When rhombohedral Ga2TeSe (No. 160) (at p = 2 GPa) is calculated with PBE+D3(BJ), the lowest q = 0 optical phonon frequency ν_opt (minus sign if imaginary) is 51.16 cm-1.